Computed values

| Formula | Space group | Theory | Remark | Volume per atom [A^3/atom] |
|---|---|---|---|---|
| Ca2PtP | Amm2 | SevenNet-l3i5 (machine-learned potential) | - | 22.7 |
| ordered Ba0.5Sr0.5PtGa | P-3m1 | r2SCAN meta-GGA | - | 25.4 |
| BaMgY2O5 | Immm | r2SCAN meta-GGA | - | 13.7 |
| LaPd4In2 | I4/mmm | PET-OMat-S (machine-learned potential) | - | 19.7 |
| BeCdSe2 | Pna21 | MACE-MPA-0+D3(BJ) (machine-learned potential) | - | 22.0 |
| CoNi | P-6m2 | EAM (force field) | - | 11.0 |
| TaSn2S4Se2 | Cm | rVV10 | - | 24.4 |
| As3PTe6 | Cm | vdW-DF3-opt1 | - | 27.2 |
| Ca3SeC3 | P-6m2 | HSE06 hybrid DFT | - | 19.0 |
| K4ZnAsP | R3m | DFT (PBEsol) | - | 34.5 |
| Cu4Al | I4/m | PET-OMat-S (machine-learned potential) | - | 12.2 |
| BaPtS6 | P-1 | HSE06 hybrid DFT | - | 30.1 |
| Ba2AuS2Br | R-3m | GAM | - | 39.4 |
| BaSrPtGe | R3m | DFT (PBEsol) | - | 34.9 |
| ZnSnP2 | Fdd2 | DFT (PBEsol) | - | 22.3 |
| LaIr2SnSb | P4/nmm | r²SCAN+SOC | - | 21.7 |
| WNiIrCo | Ama2 | HSE06 hybrid DFT | doubtful | 12.9 |
| Sn3Si2CGe4 | C2 | PET-MAD-S 1.6 (machine-learned potential) | - | 22.3 |
| MoPd2 | Cmcm | r2SCAN meta-GGA | - | 14.8 |
| CsKMg2As2 | P4mm | DFT (PBEsol) | - | 28.7 |
| TaNbMo10 | C2/m | DFT (PBEsol) | - | 15.6 |
| Hf4TiW | Amm2 | WC | - | 19.7 |
| Pd2AuBi4 | R-3m | r2SCAN meta-GGA | - | 25.1 |
| Y2PdGa | P4/mmm | DFT (PBEsol) | - | 21.4 |